Simulation summary

## alpha-Al2O3, Mg-vacancy pair (Mg_Al–v_O), charge 0, spin 1/2, about C1 symmetry, nucleus: Al with 5 O at 1.80 to 1.96 Å, 2.91 Å from the atom with the most spin
HSE06 results
remark: the isotropic part lacks core polarization
smallest-magnitude principal component of A(²⁷Al): 46.1 MHz
intermediate-magnitude principal component of A(²⁷Al): 46.2 MHz
principal ²⁷Al hyperfine coupling of largest magnitude: 70.5 MHz

## AlN, interstitial C (C_i), charge +3, spin 1/2, about C3v symmetry, nucleus: Al with 4 N at 1.87 to 1.92 Å, 3.94 Å from the atom with the most spin, mean of 3 alike
HSE06 results
remark: this charge is never the stable one; a lower, rearranged state exists; the isotropic part lacks core polarization
smallest-magnitude principal component of A(²⁷Al): 3.10 MHz
intermediate-magnitude principal component of A(²⁷Al): 3.37 MHz
principal ²⁷Al hyperfine coupling of largest magnitude: 4.08 MHz